DFT results

In$_{4}$NiCuAg$_{2}$ (space group P$\bar{6}$m2), 2 + 2 superlattice by r2SCAN => electronic DOS in a window of about ±0.4 eV centered on the Fermi energy 0.404 states/eV per atom
PtIr$_{3}$Eu$_{2}$ (space group R$\bar{3}$m) by r2SCAN => electronic DOS in a window of about ±0.4 eV centered on the Fermi energy 2.216 states/eV per atom, spin polarization near E$_{F}$ 80.46 %, highest spin moment of any atom 6.421 μB
Ag$_{4}$Y$_{2}$AlLa (space group P4/mmm), 1 + 1 superlattice by rSCAN => electronic DOS in a window of about ±0.4 eV centered on the Fermi energy 0.695 states/eV per atom
TaCoMo (space group Imma), 1 + 1 superlattice by HISS => electronic DOS in a window of about ±0.4 eV centered on the Fermi energy 0.630 states/eV per atom
GaCoRhMn (space group F$\bar{4}$3m) by r2SCAN => electronic DOS in a window of about ±0.4 eV centered on the Fermi energy 0.675 states/eV per atom, spin polarization near E$_{F}$ 0.51 %, Hill shear modulus 89.41 GPa, VRH Young's modulus 228.4 GPa, C11 244.1 GPa, C12 134.2 GPa
NiRh$_{2}$Ta (space group Amm2) by AM05 (remark: doubtful: the average over energy may be far from the value at the Fermi level itself, and can even change the other way) => electronic DOS in a window of about ±0.4 eV centered on the Fermi energy 0.720 states/eV per atom
In$_{2}$MnMo$_{3}$C$_{2}$ (space group P3m1) by HLE17 => electronic DOS in a window of about ±0.4 eV centered on the Fermi energy 0.603 states/eV per atom, spin polarization near E$_{F}$ -7.62 %, highest spin moment of any atom 3.138 μB
ordered Cs$_{2.5}$K$_{0.5}$Sb$_{0.5}$As$_{0.5}$ (space group P$\bar{6}$m2), 1 + 1 superlattice by TM => electronic DOS in a window of about ±0.4 eV centered on the Fermi energy 0.626 states/eV per atom
RuC2 (space group Pmmn) by revTPSS => electronic DOS in a window of about ±0.4 eV centered on the Fermi energy 0.555 states/eV per atom
aluminum antimonide (space group P6$_{3}$/mmc) by OFR2 => electronic DOS in a window of about ±0.4 eV centered on the Fermi energy 0.355 states/eV per atom
Mo$_{2}$SiP (space group P2$_{1}$/c), 2 + 2 superlattice by HSE06 (remark: doubtful: the average over energy may be far from the value at the Fermi level itself, and can even change the other way) => electronic DOS in a window of about ±0.4 eV centered on the Fermi energy 0.402 states/eV per atom
AlZrHf (space group Amm2), 1 + 1 superlattice by PBEsol => electronic DOS in a window of about ±0.4 eV centered on the Fermi energy 0.846 states/eV per atom